Formula; Case; Method; Remark; Cation layer 1 effective coordination number (layers numbered from the +P face); Cation layer 2 effective coordination number (layers numbered from the +P face); Cation layer 3 effective coordination number (layers numbered from the +P face); Cation layer 4 effective coordination number (layers numbered from the +P face); Cation layer 5 effective coordination number (layers numbered from the +P face); Cation layer 6 effective coordination number (layers numbered from the +P face)
a free-standing (001) film of 6 cation layers cut from polar orthorhombic (Pca21) ZrO2; polar axis c, with 1 H2O taken up on each face and 1 × (H⁺ taken off on the positive face and H⁺ added on the negative face) per 27 Å² cell; r²SCAN+rVV10; not checked against measurements; 5.5; 6.8; 6.7; 6.8; 6.7; 6.3